Computed values

the zirconium oxide Zr2O (P42/mnm, No. 136) was studied in HISS, where its theoretical E_gap equals 0.0 eV.
Within r2SCAN, Rb2CoF4 (I4/mmm) (-1% uniaxial strain along [110]) (remark: doubtful) is found to have a theoretical E_gap of 0.0 eV.
Sr2HfMoO6 (Fm-3m) (on the lattice of Ba2HfMoO6) was studied in AM05, where its theoretical E_gap equals 0.0 eV.
the strontium copper gold antimonide Sr4CuAuSb2 (P4/mmm, No. 123) was studied in HSE06, where its theoretical E_gap equals 0.4 eV.